Simulation summary

| Crystal | Space group | Case | Method | Remark | Result |
|---|---|---|---|---|---|
| La4AgAu3 | Pm, #6 | - | SevenNet-l3i5 (machine-learned potential) | - | formation energy from the elements -0.69 eV/atom |
| Y2Cu7Al | P-4m2 | Li substituting for Cu (site 2 of 5), 1 in 28 | GAM | - | substitution energy E_sub 0.07 eV |
| TiIr2 | Cmmm | (100) surface, 5.8 Å film | r2SCAN meta-GGA | - | WF 4.91 eV |
| BaRh2GaAs | I4mm, #107 | Pb(As) defect, 1 out of 5 | optPBE-vdW | doubtful: it includes the strain energy of another functional's geometry | substitution energy E_sub 1.53 eV |
| Nb8V2Mo | C2/m, #12 | - | MACE-MPA-0 (machine-learned potential) | - | volume per atom 17.2 Å3/atom |
| CoSe | R-3m, #166 | 2D sheet, 1 ML | r2SCAN meta-GGA | - | density of electronic states g(E) within roughly 0.2 eV on either side of the Fermi level 0.810 states/eV per atom |
| TiWN2 | P3m1 | O substituting for N (next to 1 Ti and 3 W), 6.25% O | SCAN | - | density of electronic states g(E) within roughly 0.4 eV on either side of the Fermi level 0.467 states/eV per atom |
| rutile TiO2 | - | Co(Ti) defect, 1 out of 16 | r2SCAN meta-GGA | - | a-axis length 4.599 Å; unit cell dimension c 2.948 Å; mean dopant-site bond length (CN = 6) 1.953 Å; volumetric strain based on volume per atom -0.101 % |